DFT results

compound, system, functional, remark, transition-state energy referenced to the reactants at infinite separation [eV], "ΔETS, inhibited minus uninhibited surface, each at its best site [eV]", energy change of reaction from isolated reactants to adsorbed products [eV]
amorphous SiO2 with 4.1 OH/nm², "reaction O-H* + Mo(C6H6)2 → O-Mo(C6H6)(C6H6·H)* at a full inhibitor layer of (dimethylamino)trimethylsilane (bound by SiMe3(NMe2) + H* → SiC3H9* + C2H7N; 2.8 per nm²), lateral cell area: 1.45 nm²", HSE06-D3(BJ)//r2SCAN+rVV10, not checked against measurements; a spectator ligand has slipped on or left its metal; a structure isn't fully relaxed; one patch of a glass that a learned potential made; the slab has a lower form, 3.01, 2.86, 1.89